{"compound": "CoNiAgCuSn4", "space_group": "Pm, No. 6", "system": "2 + 2 superlattice", "method": "PET-OMat-S (machine-learned potential)", "average volume per atom [A^3/atom]": 19.3}
{"compound": "ordered Ga0.5Al0.25In0.25Sb", "space_group": "Pmm2, No. 25", "system": "2 + 2 superlattice", "method": "PBE", "mean In–neighbor distance (4 nearest neighbors) [Å]": 2.839}
{"compound": "4H-silver", "space_group": "P63/mmc, No. 194", "method": "revPBE", "calculated bandgap energy [eV]": 0.00, "experiment": "Ag (phase not stated): band gap = 0 eV (a metal, no gap)"}
{"compound": "arsenic sulfoiodide (AsSI)", "space_group": "Pnma, No. 62", "method": "r²SCAN+D3(BJ)", "ρ [g/cm³]": 4.717, "average distance from each atom to its closest neighbor [Å]": 2.484, "unit-cell edge length a [Å]": 8.507, "lattice parameter b [Å]": 3.859, "unit-cell edge length c [Å]": 10.03, "mean As–neighbor distance (3 nearest neighbors) [Å]": 2.456}
{"compound": "Pt2CuAl", "space_group": "P4/mmm", "method": "PET-OMAD-S (machine-learned potential)", "E_f [eV/atom]": -0.71}
{"compound": "WSSe", "system": "two-dimensional structure, two layers, parallel, S over a hollow", "method": "LDA", "interlayer binding energy of the bilayer [J/m^2]": 0.190}
{"compound": "ZnSnSbAs", "space_group": "I212121, No. 24", "system": "1 + 1 superlattice", "method": "r2SCAN", "calculated bandgap energy [eV]": 0.00}
{"compound": "ordered FeTe0.5Se0.5S", "space_group": "Pm, No. 6", "system": "2 + 2 superlattice", "method": "MACE-MPA-0 (machine-learned potential)", "average volume per atom [A^3/atom]": 15.9}